When $\mathrm{Cu_{Ag}}^{0}$ (next to 6 Ag and 6 Cu) in Ag$_5$Cu$_4$ (space group P31m, trigonal) (Ag-rich limit, 27-atom supercell) is calculated with SevenNet-0 (machine-learned potential), the formation enthalpy is -0.19 eV.
We ran vdW-DF2 on $\mathrm{V_{Ir}}^{0}$ (site 2 of 3) in Ti$_6$WIr$_5$ (space group Cmmm, orthorhombic) (36-site supercell, all Δμ = 0 relative to the elemental phases) (remark: doubtful: it includes the strain energy of another functional's geometry) and found that its formation enthalpy is 1.46 eV.
When $\mathrm{C_{i}}^{0}$ in ScZnGaAl (space group Pmmm, orthorhombic) (32-site supercell, all Δμ = 0 relative to the elemental phases) is calculated with PET-OMat-S (machine-learned potential), the formation enthalpy is 0.83 eV.
We ran r2SCAN on $\mathrm{Pd_{In}}^{0}$ (next to 1 Al, 5 In and 8 Pd) in Pd$_4$In$_3$Al (space group P4/mmm, tetragonal) (32-site supercell, all Δμ = 0 relative to the elemental phases) (remark: doubtful) and found that its formation enthalpy is 0.27 eV.
When a neutral Ti vacancy (site 2 of 3) in ZrTi3C2Se2 (space group P3m1) (32-atom cell, from the pure elements) is calculated with MACE-MPA-0 (machine-learned potential), the formation enthalpy is 3.57 eV.
We ran PET-OMAD-S (machine-learned potential) on $\mathrm{Si_{Nb}}^{0}$ (site 1 of 3) in Nb$_{10}$Si$_6$C (space group P$\bar{3}$1m, trigonal) (34-site supercell, all Δμ = 0 relative to the elemental phases) and found that its formation enthalpy is 1.29 eV.
We ran PBEsol on $\mathrm{Al_{i}}^{0}$ in BaMg$_7$Al$_5$ (space group Cm, monoclinic) (26-site supercell, all Δμ = 0 relative to the elemental phases) and found that its formation enthalpy is 1.31 eV.
We ran PBEsol on $\mathrm{V_{Rh}}^{0}$ in Rh$_2$AuIn (space group P4/mmm, tetragonal) (32-site supercell, all Δμ = 0 relative to the elemental phases) and found that its formation enthalpy is 0.26 eV.
When $\mathrm{Zn_{W}}^{0}$ in WZn$_6$ (space group Fm$\bar{3}$m, cubic) (Zn-rich limit, 28-atom supercell) is calculated with PBEsol, the formation enthalpy is 1.28 eV.
We ran optB88-vdW on a neutral Ag-on-Au antisite (next to 2 Pd and 6 Sn) in Pd3Au4AgSn8 (space group P-3m1) (48-atom cell, from the pure elements) (remark: doubtful: it includes the strain energy of another functional's geometry) and found that its formation enthalpy is 0.46 eV.
When $\mathrm{V_{Ta}}^{0}$ (site 1 of 3) in Ti$_5$Ta$_3$C$_4$ (space group Cm, monoclinic) (24-site supercell, all Δμ = 0 relative to the elemental phases) is calculated with PBEsol, the formation enthalpy is 4.38 eV.
When $\mathrm{V_{Sb}}^{0}$ (site 2 of 3) in InSb$_3$S$_2$Te$_4$ (space group P1, triclinic) (30-site supercell, all Δμ = 0 relative to the elemental phases) is calculated with PET-MAD-S 1.6+D3(BJ) (machine-learned potential), the formation enthalpy is 1.36 eV.
We ran r²SCAN+SOC on $\mathrm{V_{Sr}}^{0}$ in SrMg$_9$Y$_2$ (space group R$\bar{3}$m, rhombohedral) (48-site supercell, all Δμ = 0 relative to the elemental phases) (remark: doubtful: it includes the strain energy of another functional's geometry) and found that its formation enthalpy is 2.34 eV.
We ran LDA on $\mathrm{V_{O}}^{0}$ (site 3 of 8) in Mg$_3$Zn$_5$O$_8$ (space group Pm, monoclinic) (32-site supercell, all Δμ = 0 relative to the elemental phases) (remark: doubtful: it includes the strain energy of another functional's geometry) and found that its formation enthalpy is 5.63 eV.
We ran PET-OMat-S (machine-learned potential) on $\mathrm{V_{Te}}^{0}$ (site 7 of 7) in TiMo$_3$STe$_7$ (space group Pm, monoclinic) (24-site supercell, all Δμ = 0 relative to the elemental phases) (remark: doubtful: it includes the strain energy of another functional's geometry) and found that its formation enthalpy is 2.78 eV.
We ran PET-OMat-S (machine-learned potential) on a neutral Ga-on-Al antisite in GaAlS2Se (space group Cm) (30-atom cell, from the pure elements) and found that its formation enthalpy is 0.89 eV.
We ran PET-OMAD-S (machine-learned potential) on $\mathrm{V_{Sr}}^{0}$ (20-fold site) in SrPt$_3$ (space group R$\bar{3}$m, rhombohedral) (Pt-rich limit, 36-atom supercell) and found that its formation enthalpy is 1.85 eV.
We ran r²SCAN+rVV10 on $\mathrm{V_{Zr}}^{0}$ (next to 3 S and 3 Se) in Zr$_2$Sn$_3$S$_5$Se$_5$ (space group P3m1, trigonal) (45-site supercell, all Δμ = 0 relative to the elemental phases) and found that its formation enthalpy is 7.27 eV.
When $\mathrm{V_{Te}}^{0}$ (next to 1 Ca, 3 Pb and 2 Sn) in CaPb$_2$SnTe$_4$ (space group P2/m, monoclinic) (32-site supercell, all Δμ = 0 relative to the elemental phases) is calculated with HSE06 (remark: doubtful: it includes the strain energy of another functional's geometry), the formation enthalpy is 2.43 eV.
We ran r²SCAN+rVV10 on $\mathrm{V_{Bi}}^{0}$ (site 2 of 3) in PbBi$_3$Fe$_3$TiO$_{12}$ (space group P1, triclinic) (40-site supercell, all Δμ = 0 relative to the elemental phases) (remark: not the ground state) and found that its formation enthalpy is 4.57 eV.
When $\mathrm{Pd_{Cu}}^{0}$ (site 3 of 3) in PdCu$_6$ (space group R$\bar{3}$m, rhombohedral) (Cu-rich limit, 28-atom supercell) is calculated with r²SCAN+rVV10, the formation enthalpy is -0.26 eV.
We ran r2SCAN on $\mathrm{V_{Ta}}^{0}$ in tantalum digermanide (space group P3$_2$12, trigonal) (Ge-rich limit, 27-atom supercell) and found that its formation enthalpy is 1.76 eV.
When a neutral Pt-on-Mn antisite in MnPt2Cu5 (space group Pbam) (32-atom cell, from the pure elements) is calculated with r²SCAN+rVV10 (remark: doubtful: it includes the strain energy of another functional's geometry), the formation enthalpy is 0.79 eV.
When $\mathrm{V_{Se}}^{0}$ (next to 4 Zn) in CdZn$_3$S$_2$Se$_2$ (space group Pm, monoclinic) (32-site supercell, all Δμ = 0 relative to the elemental phases) is calculated with HSE06, the formation enthalpy is 3.87 eV.